First-principles data

Compound	Space group	System	Method	Lowest zone-center optical phonon frequency (negative if imaginary) [cm-1]
Hf2PtNiGe2	P-4m2	+1% biaxial strain parallel to (001)	PET-MAD-S 1.6 (machine-learned potential)	95.24
wurtzite GaAs	P63mc	-1.5% biaxial strain in the (0001) plane	MACE-MPA-0 (machine-learned potential)	66.65
Cd2SeTe	R3m	-3% biaxial strain parallel to (0001)	Stillinger-Weber (force field)	62.67
GeSi3	P2/m	-1% axial strain in the [100] direction	DFT-PBE	75.42
GaAlAsSb	R3m	-1% biaxial strain parallel to (0001)	DFT-PBE	55.52
1T-TaS2	-	-	r2SCAN+rVV10	223.8
Al6InN7	R-3m	-	PET-OMat-S (machine-learned potential)	93.42
ZrO2	P42/nmc	-	CHGNet 0.3.0 (machine-learned potential)	-78.69
1T-SnSe2	-	+1.5% biaxial strain parallel to (0001)	SevenNet-0+D3(BJ) (machine-learned potential)	118.6
Sn	I4/mmm	-	SevenNet-0 (machine-learned potential)	40.98
Mg2ZrSnO6	P4/mmm	-	MACE-MPA-0 (machine-learned potential)	-289.4
Li6NBr3	Fm-3m	under an applied pressure of 4 GPa	DFT-PBEsol	-194.8